First-principles data

When the (0 1 0) facet of ordered Mg0.5Hg0.5S in Cm, monoclinic (6.2 Å thick layer) is calculated with hybrid DFT (HSE06), the computed lowest direct bandgap is 2.827 eV.